Calculated properties

CaLa2Cu4Si4 in Immm, No. 71, neutral vacant Si site (3-fold site), 33-atom supercell, referenced to the pure elements / r2SCAN+SOC (remark: doubtful: it includes the strain energy of another functional's geometry) / defect formation energy: 2.3 eV
lead palladium oxide (PbPdO2) in Imma, No. 74, neutral Pb on the Pd site, 32-atom supercell, referenced to the pure elements / r2SCAN+rVV10 / defect formation energy: 0.5 eV
InGa3P2Sb2 in P-4m2, No. 115, neutral P on the Sb site, 32-atom supercell, referenced to the pure elements / PET-OMat-S (machine-learned potential) / defect formation energy: -0.4 eV
Mg2Ir3Zn3 in Amm2, No. 38, neutral N interstitial, 24-atom supercell, referenced to the pure elements / PET-OMat-S (machine-learned potential) / defect formation energy: 0.7 eV
Ca2NiAuN in P4/mmm, No. 123, neutral Au on the Ni site, 30-atom supercell, referenced to the pure elements / PBEsol / defect formation energy: 1.1 eV
MgZn5S5Se in R3m, neutral Zn interstitial, 36-atom cell, from the pure elements / HSE06 / defect formation energy: 2.9 eV
SnGeSb4Te8 in Pm, neutral Sb vacancy (site 3 of 4), 28-atom cell, from the pure elements / LDA (remark: doubtful: it includes the strain energy of another functional's geometry) / defect formation energy: 1.4 eV
BaPtBiO6 in P312, No. 149, neutral vacant O site, 27-atom supercell, referenced to the pure elements / HSE06 (remark: doubtful: it includes the strain energy of another functional's geometry) / defect formation energy: -0.4 eV
Pt3Au2Cu4 in C2/m, neutral Cu-on-Pt antisite (next to 3 Au, 6 Cu and 3 Pt), 36-atom cell, from the pure elements / PET-OMat-S (machine-learned potential) / defect formation energy: -0.1 eV
RuAuZn2 in P4/mmm, No. 123, neutral Zn on the Au site, 32-atom supercell, referenced to the pure elements / HSE06 (remark: doubtful: it includes the strain energy of another functional's geometry) / defect formation energy: -0.1 eV
LaNi3GaB in P-31m, No. 162, neutral Ni on the Ga site, 36-atom supercell, referenced to the pure elements / OFR2 (remark: doubtful: it includes the strain energy of another functional's geometry) / defect formation energy: 0.3 eV
MgNbPt2 in P4/mmm, No. 123, neutral H interstitial, 32-atom supercell, referenced to the pure elements / vdW-DF-cx (remark: doubtful: it includes the strain energy of another functional's geometry) / defect formation energy: 0.1 eV
USb2 in P4/nmm, neutral U interstitial, 24-atom cell, U-rich / BEEF-vdW (remark: doubtful: it includes the strain energy of another functional's geometry) / defect formation energy: 2.1 eV
β-indium monoselenide in P6_3/mmc, No. 194, neutral Li interstitial, 32-atom supercell, Se-rich conditions / rev-vdW-DF2 (remark: doubtful) / defect formation energy: -0.9 eV
Ba3AlSn2O9 in P-3m1, neutral Al interstitial, 30-atom cell, from the pure elements / PBEsol / defect formation energy: -2.3 eV
RhCo2Pt in P4/mmm, No. 123, neutral vacant Pt site, 32-atom supercell, referenced to the pure elements / r2SCAN+rVV10 (remark: doubtful: it includes the strain energy of another functional's geometry) / defect formation energy: 2.3 eV